Simulation summary

formula & symmetry & case & theory & remark & result \\
\hline
reaction Ti(N(CH3)2)2Cl* → Ti(N(CH3)2)Cl* + N(CH3)2* on Si-terminated C54-TiSi2(111) & - & - & rev-vdW-DF2 & this method missed its lab check & activation energy from the adsorbed reactant 0.06 eV \\
otherwise H-covered GaN(0001), strained by +3.0% in its plane & - & reaction NH2* + H* → NH3(g) (recombinative desorption) at two neighbouring top atoms (Ga-NH2 and Ga-H), H on three top atoms in four, 1.11 nm² cell & transition-state theory on rev-vdW-DF2//r²SCAN+rVV10 & r2SCAN+rVV10 missed its lab check on barriers; the products lie above the transition state & log10 of the rate constant in s⁻¹ at 700 °C 7.1; log10 of the rate constant in s⁻¹ at 900 °C 8.1; log10 of the rate constant in s⁻¹ at 1100 °C 8.7 \\
sellaite (magnesium difluoride) & - & P_Mg defect, using elemental reference phases for the atomic chemical potentials & HSE & not checked against measurements & charge-state -2 formation energy (E_F at the VB maximum) 24.36 eV; charge-state -3 formation energy (E_F at the VB maximum) 32.91 eV \\
C at the metal/ceramic-type coincidence boundary joining Ir(111) to the Si-terminated (111) face of 3C-SiC & - & most stable interstitial site, 0.77 nm² per solute atom, 4:3 coincidence of surface unit cells, 30° in-plane rotation, strain in SiC of 1.9% and 1.9% & r²SCAN & not checked against measurements; an idealized interface, with no sites tried inside the SiC & E_seg relative to an interstitial site in bulk Ir (negative if bound) -0.90 eV \\
diamond cubic Si & Fd-3m & B on Si's site next to a vacancy of Si, in the lowest form on its migration path & HSE & a rival form or path lies close; the same calculation in r2SCAN missed its lab check & minimum principal component of the elastic dipole tensor for q = 0 (positive = expansive) -26.3 eV; intermediate eigenvalue of the elastic dipole tensor in charge state 0 (positive for lattice expansion) -10.2 eV; largest eigenvalue of the defect force-dipole tensor at charge 0 (positive when the defect expands the lattice) -5.1 eV \\
amorphous In-Ga-Zn oxide (In:Ga:Zn = 2:1:2) & - & O atom (bonded to 1 In and 2 Zn; 3.97 Å from the defect) at an O vacancy holding one H (charge +1; as H on metal; the missing O was bonded to 1 In, 1 Ga and 1 Zn; nearest metals Ga at 1.6 Å, Zn at 2.0 Å, In at 2.4 Å, Zn at 3.5 Å and Zn at 3.7 Å) & LAK on r²SCAN geometries & such values missed their lab check; a learned potential made the glass & ¹⁷O quadrupole coupling constant (C_Q) 3.75 MHz \\
free pair of neutral hydrogen and antimony atoms & - & pair potential normalized to the Coulomb repulsion of the bare nuclei, lowest electronic state obtained & scalar-relativistic r²SCAN & not checked against measurements & Coulomb screening function at an internuclear distance of 0.25 Å 0.230; Coulomb screening function at an internuclear distance of 0.3 Å 0.186; Coulomb screening function at an internuclear distance of 0.35 Å 0.151; Coulomb screening function at an internuclear distance of 0.4 Å 0.122; Coulomb screening function at an internuclear distance of 0.45 Å 0.0996; Coulomb screening function at an internuclear distance of 0.5 Å 0.0823 \\
a free-standing (010) film of 6 cation layers cut from polar orthorhombic (Pca21) HfO2 & - & polar axis c, with 2 × (O replaced by 2 F) on each face per 26 Å² cell & one-shot HSE06 on r²SCAN+rVV10 orbitals and geometries & not checked against measurements; the k-mesh can miss a band edge & ionisation potential averaged over the two faces 8.31 eV; EA (average of both surfaces) 2.29 eV; theoretical bandgap (counting any surface states) 6.02 eV \\